compound & case & method & calculated electronic band gap [eV] & experiment \\
\hline
tetragonal AgInSe$_2$ & +1.5% biaxial strain in the (110) plane & r2SCANh & 0.98 & unstrained AgInSe2 (chalcopyrite, I-42d): band gap 1.24 eV \\